r²SCAN gives S2 Se4 Sn3 (space group Cm) (+1.5% (001) biaxial strain, out-of-plane dimension fixed) a theoretical band gap of 1.1 eV.

LAK gives As1 Ga1 In1 Sb1 (space group P-4m2) a theoretical band gap of 0.2 eV.